| formula | space group | system | functional | remark | result |
|---|---|---|---|---|---|
| CaNd$_3$Sc$_4$Te$_8$ | R$\bar{3}$m, no. 166 | - | r²SCAN | 4f moments left out | net moment 0.00 μB per atom |
| GaVO$_4$ | Pa$\bar{3}$, no. 205 | - | r²SCAN | without LO-TO splitting | top optical phonon 1041 cm⁻¹ |
| BaSrGe | Pnma, no. 62 | temperature: 300 | Boltzmann equation in the hybrid HSE06 | k-mesh untested | mean lattice thermal conductivity at 300 K by the Boltzmann equation in HSE06 0.94 W/(m K); lattice thermal conductivity in its worst direction at 300 K by the Boltzmann equation in HSE06 0.81 W/(m K); ratio of the best direction's lattice thermal conductivity to the worst's at 300 K by the Boltzmann equation in HSE06 1.29 |
| Sr$_2$BeAl | R3m, no. 160 | - | DFT-LDA | - | energy of formation 0.06 eV per atom |